First-principles data

[SCAN+rVV10] Au1 Pd1 Zr2 (No. 123), Hg-for-Au substitution, substituted fraction x = 1/8: density of states N(E) averaged over approximately EF ± 0.4 eV = 0.946 states/eV per atom
[HSE] Ag1 Pt2 (No. 139), Au-for-Pt substitution, substituted fraction x = 1/18: density of states N(E) averaged over approximately EF ± 0.4 eV = 0.688 states/eV per atom
[r²SCAN] Al1 Cu2 Pt2 (No. 166): density of states N(E) averaged over approximately EF ± 0.4 eV = 0.550 states/eV per atom
[HSE] Mg3Cu2Zn2P4 (P-3m1), C substituting for P (3-fold site), 1 in 12: density of states N(E) averaged over approximately EF ± 0.4 eV = 0.082 states/eV per atom
[HSE12] Ti3FeN (Cmcm), P substituting for N, 1 in 6: density of states N(E) averaged over approximately EF ± 0.4 eV = 0.287 states/eV per atom
[HSE] Nb2MnPd (P4/mmm): density of states N(E) averaged over approximately EF ± 0.4 eV = 0.440 states/eV per atom
[HISS] Hf1 Pt3 Se5 Te3 (No. 156), S-for-Te substitution (site 2 of 3), substituted fraction x = 1/9: density of states N(E) averaged over approximately EF ± 0.4 eV = 0.145 states/eV per atom
[GGA-PBEsol] Ag1 Ge4 La2 Pd3 (No. 115), neutral Ge-on-Pd antisite defect (5-fold site), 30-atom supercell: density of states N(E) averaged over approximately EF ± 0.4 eV = 0.438 states/eV per atom
[r2SCAN+rVV10] Ir1 Pd7 (No. 225), Li-for-Ir substitution, substituted fraction x = 1/4: density of states N(E) averaged over approximately EF ± 0.4 eV = 1.549 states/eV per atom
[vdW-DF3-opt2] Nb3Te (Pm-3n): density of states N(E) averaged over approximately EF ± 0.4 eV = 0.530 states/eV per atom
[HSE03] Sr7Pd2Ag2 (Imm2), neutral Ag vacancy (7-fold site), 33-atom cell: density of states N(E) averaged over approximately EF ± 0.4 eV = 0.561 states/eV per atom
[WC] CoPtNi2 (P4/mmm), Fe substituting for Ni, 25% Fe: density of states N(E) averaged over approximately EF ± 0.4 eV = 1.164 states/eV per atom, spin polarization near EF = -50.31 %, total spin magnetic moment of the cell = 8.937 μB, largest on-site spin moment = 2.783 μB